DFT results

Crystal	Symmetry	Method	Electronic density of states near the Fermi level (within about 0.2 eV) [states/eV per atom]
WReSe2Te2	P3m1	LDA+SOC	0.502